Calculated properties

compound	case	functional	remark	result
structural model 3 of SiO2 on (001)-oriented Si	Si atom (bonded to 1 F at 1.61 Å and 3 Si at 2.31 to 2.37 Å; bonded to the added F; 0.9 Å into the Si from the interface) at a Si dangling bond (backed by three Si, a centre of the Pb family) with added F (charge 0; 0.5 Å into the Si from the interface) in a stack	HSE06 ΔSCF	atoms' shifts narrowly missed their lab check; one small model of the interface; the frozen core made Si's shifts 12% too large in test molecules	Si 2p binding energy shift with respect to the average in the interior of defect-free silicon 0.99 eV
Si	(As(Si) + Zn(Si)) complex, charge -1, atom: Si with 1 Zn at 2.34 Å and 3 Si at 2.34 Å, 2.3 Å from the defect	r2SCAN ΔSCF	such values missed their lab check; one k-point can split like atoms by about 0.3 eV; the frozen core may make Si's shifts 10 to 20% too large	Si 2p core-level shift relative to the perfect crystal -1.01 eV; Si 2p initial-state CLS vs. defect-free bulk -1.00 eV; core-hole screening component of the silicon 2p XPS chemical shift vs. the defect-free crystal -0.01 eV
SiO2/4H-SiC(1-100) stack	Si atom (bonded to 1 F at 1.59 Å and 3 C at 1.86 to 1.87 Å; bonded to the added F; 0.3 Å into the 4H-SiC from the interface) at a Si dangling bond (backed by three C) with added F (charge 0; 0.5 Å into the amorphous SiO2 from the interface) in a stack	PBEsol ΔSCF on HSE06 geometries	atoms' shifts narrowly missed their lab check; one small model of the interface; the frozen core made Si's shifts 12% too large in test molecules	shift in the silicon 2p core-electron binding energy from its mean inside the pristine 4H-SiC 0.76 eV; Si 2p binding energy shift due to initial-state effects, relative to the line averaged over the 4H-SiC interior before the defect is introduced 0.33 eV; final-state contribution to the Si 2p core-level shift relative to the mean line inside defect-free 4H-SiC 0.43 eV